First-principles data

- Be13AsTe12 (#1), near pair: rVV10 computed maximum bandgap in the neighbourhood of the Fermi energy 1.699 eV, computed gap between the highest occupied and lowest unoccupied levels 0.000 eV
- Pt-Ag-Zn compound Pt12AgZn3 (#123), V_{Pt}^× defect (site 4 of 5), 32-atom supercell, referenced to the pure elements: r2SCAN+SOC (remark: doubtful: it includes the strain energy of another functional's geometry) defect formation enthalpy ΔH_f 0.9 eV
- rubidium copper carbide (RbCuC2) (#131), Ba_{Rb} defect, 1-in-8 replacement: optB88-vdW (remark: doubtful: it includes the strain energy of another functional's geometry) substitutional energy -0.6 eV
- CuBSe2 (010) (#33), 3.7-Å-thick slab: GGA-PBEsol CBM depth below vacuum 3.8 eV
- Hf-Zr-Cu compound Hf4ZrCu (#123), Ti_{Zr} defect, 1-in-4 replacement: r²SCAN cell parameter a 3.141 Å, lattice parameter c 12.35 Å, doped-site bond distance d_avg, averaged over the 12 nearest neighbours 3.164 Å, volume change per atom -1.135 %
- titanium gold hydride (Ti3AuH3) (#223), Ga_{Au} defect, 1-in-4 replacement: r²SCAN cell parameter a 5.265 Å, doped-site bond distance d_avg, averaged over the 24 nearest neighbours 2.937 Å, volume change per atom -0.229 %
- δ-Al3Ni2 (P-3m1): r²SCAN cell parameter a 3.996 Å, lattice parameter c 4.875 Å [lab value: a = 4.04, c = 4.9 Å (D5_13 type)]
- Pt-Ag-Hg-Cu compound PtAg3HgCu3 (#47): r2SCAN-L (remark: doubtful: it includes the strain energy of another functional's geometry) energy relative to the composition-weighted average of PtHg4Cu3 and PtAg4Cu3 in their Pmmm forms -9.344 meV per atom